Simulation summary

| compound | symmetry | system | functional | remark | result |
|---|---|---|---|---|---|
| tetragonal Sr2AgO4(0 0 1) surface | I4/mmm | d_slab = 18.7 Å | AM05 | - | work function 3.79 eV |
| PbMgO2 | P4/nmm | (100) surface, 6.4 Å film | PBE | - | surface energy 0.62 J/m² |
| rhombohedral La2GeBr2 | R-3m | atomically thin sheet, 3 layers thick | PBE0@PBE | - | ionization potential 5.15 eV |
| cubic BSb(1 1 0) surface | - | d_slab = 5.6 Å | r2SCAN+rVV10 | doubtful: it includes the strain energy of another functional's geometry | surface energy 1.47 J/m² |